Ru(0001), with a full layer of H in fcc hollows, surface Ru atom (bonded to 2 H and 9 Ru, and to O of the adsorbate; level with the adsorbate-free surface's top heavy atom; one of 3 alike) beside reacted butanal (turned into C4H9O (with H from the slab, on Ru)), coverage 0.99 per nm² by r2SCAN ΔSCF on r2SCAN+rVV10 geometries (remark: its lab check passed, but had no case like this; other products may be lower) -> EB(Ru 3d5/2) (EF = 0, calibrated to one experimental line) 279.98 eV, binding energy offset of the ruthenium 3d5/2 photoemission peak from the substrate's own peak -0.01 eV, initial-state component of the Ru 3d5/2 binding energy shift with respect to the substrate line 0.05 eV, screening component of the substrate-referenced ruthenium 3d5/2 binding-energy shift -0.06 eV
bare, unpassivated (110) RuAl, surface Ru atom (bonded to H, 6 Al and 4 Ru, and to C of the adsorbate; 0.1 Å above the adsorbate-free surface's top heavy atom) beside reacted SiMe3Cl (split into C2H6Si (on Ru), CH3 (on Ru) and Cl (on Al and Ru)), 1.00 nm⁻² coverage by PBEsol ΔSCF on r2SCAN+rVV10 geometries (remark: its lab check passed, but had no case like this; its calibration, in a metal, may not carry over; other products may be lower) -> EB(Ru 3d5/2) (EF = 0, calibrated to one experimental line) 278.78 eV